First-principles data

Crystal  Space group  System  Theory  Remark  E_f [eV]
Zr₂HfN  Cmc2₁, #36  neutral Va_Hf defect, 32-atom supercell, elemental reference states  r²SCAN  -  4.0
Rh₂Ba₃O₇  I4/mmm, #139  neutral Va_Rh defect, 24-atom supercell, elemental reference states  HSE06  doubtful: it includes the strain energy of another functional's geometry  3.9
Sn₂NbS₆  R-3, #148  neutral Snᵢ defect, 36-atom supercell, elemental reference states  HSE06+D3(BJ)  doubtful: it includes the strain energy of another functional's geometry  -0.8
Zn₃CdSe₂Te₂  R3m, #160  neutral Te_Cd defect, 32-atom supercell, elemental reference states  r2SCAN+SOC  doubtful: it includes the strain energy of another functional's geometry  3.0
Mn₈Nb₃Si  P3m1, #156  neutral Va_Nb defect (next to 12 Mn, 3 Nb and 1 Si), 36-atom supercell, elemental reference states  optPBE-vdW  doubtful: it includes the strain energy of another functional's geometry  4.1
TiZnO₃  P-1, #2  neutral Va_O defect (4-fold site), 30-atom supercell, elemental reference states  r²SCAN  -  5.0
ordered MoS₁.₅Se₀.₅  Pmc2₁, #26  neutral Se_S defect (site 2 of 3), 24-atom supercell, elemental reference states  PET-MAD-S 1.6+D3(BJ) (machine-learned potential)  -  0.5
NbZrHf₂N₄  I-4m2, #119  neutral Nᵢ defect, 32-atom supercell, elemental reference states  PET-MAD-S 1.6 (machine-learned potential)  -  3.0